Simulation summary

barium zirconium niobium oxide Ba₂ZrNbO₆ [Fm-3m, #225] by LAK -> density of states within about 0.2 eV of the Fermi level 0.216 states/eV per atom
Co₆ZnGeC₂ [P4/mmm, #123], -0.8% equibiaxial strain in (001) by LDA -> density of states within about 0.2 eV of the Fermi level 0.560 states/eV per atom, energy relative to the unstrained cell 2.197 meV/atom, mean in-plane stress, positive in tension -4.497 GPa
NbWN₂Br₂ [Cm, #8] by vdW-DF -> density of states within about 0.2 eV of the Fermi level 0.324 states/eV per atom
fcc indium by PBEsol -> density of states within about 0.2 eV of the Fermi level 0.481 states/eV per atom
zirconium rhodium aluminum antimonide Zr₂Rh₄AlSb [R-3m, #166] by PBE -> density of states within about 0.2 eV of the Fermi level 0.414 states/eV per atom
AuInNCl [R3m, #160] by optB88-vdW (remark: doubtful) -> density of states within about 0.2 eV of the Fermi level 0.121 states/eV per atom
rock-salt HfN [Fm-3m] by PBE -> density of states within about 0.2 eV of the Fermi level 0.306 states/eV per atom, mean Fermi velocity 10.84 10⁵ m/s
Mg₄Ag₃Au intermetallic [Im-3m, #229], -0.75% equibiaxial strain in (001) by PBEsol (remark: doubtful) -> density of states within about 0.2 eV of the Fermi level 0.293 states/eV per atom